First-principles data

compound  system  method  remark  result
interstitial O at the coincidence interface of Si-terminated CoSi2(111) with two sheets of graphene  one solute atom per 1.10 nm², matched at 3:7 surface cells, rotated by 10.9°, graphene strained by 0.1% and 0.1%  r²SCAN+rVV10  not checked against measurements; an idealized interface, with no sites tried inside the graphene  free-surface segregation energy from an interstitial site in bulk CoSi2 (negative if bound) (solute on the graphene fracture surface) 2.09 eV
H (interstitial) at the CoSi2/3C-SiC coincidence interface ((111)∥(111), both Si-terminated)  one solute atom per 1.10 nm², matched at 9:13 surface cells, rotated by 13.9°, SiC strained by 1.5% and 1.5%  DFT (r2SCAN)  not checked against measurements; an idealized interface, with no sites tried inside the SiC; includes a transfer of charge that parted faces wouldn't have  surface segregation energy of an interstitial solute from bulk CoSi2 onto the SiC fracture surface (< 0 when bound) -2.45 eV
interstitial N at the coincidence interface of Si-terminated CoSi2(111) with bcc Ta(110)  one solute atom per 1.22 nm², matched at 5:8 surface cells, rotated by 24.7°, Ta strained by 0.5% and -1.5%  DFT (r2SCAN)  not checked against measurements; an idealized interface, with no sites tried inside the Ta; the conductor would break within itself first  ΔEFS of an interstitial solute, bulk CoSi2 site to CoSi2 fracture surface (negative if bound) -1.32 eV
interstitial O at the coincidence interface of Si-terminated CoSi2(111) with β-Si3N4(0001)  one solute atom per 0.49 nm², matched at 4:1 surface cells, rotated by 0°, Si3N4 strained by -1.2% and -1.2%  DFT (r2SCAN)  not checked against measurements; an idealized interface, with no sites tried inside the Si3N4; the fracture surfaces are metastable  ΔEFS of an interstitial solute, bulk CoSi2 site to CoSi2 fracture surface (negative if bound) -1.55 eV
interstitial O at the Si-terminated CoSi2(111)/Ru(0001) coincidence interface  one solute atom per 0.86 nm², matched at 7:13 surface cells, rotated by 5.2°, Ru strained by 2% and 2%  DFT (r2SCAN)  not checked against measurements; an idealized interface, with no sites tried inside the Ru; the conductor would break within itself first  ΔEFS of an interstitial solute, bulk CoSi2 site to CoSi2 fracture surface (negative if bound) -1.56 eV